Simulation summary

r2SCAN meta-GGA gives AlMn8Ti7 in Pm-3m, No. 221 a net magnetic moment μ of 0.55 μB/atom.
r2SCAN meta-GGA predicts that Rh3TaGe3 in Pnma, No. 62 has a density of 10.92 g/cm³, a decomposition energy (negative if stable) of 150 meV/atom, a cohesive energy (E_coh) of 5.56 eV/atom and a N(EF) of 0.67 per eV per atom.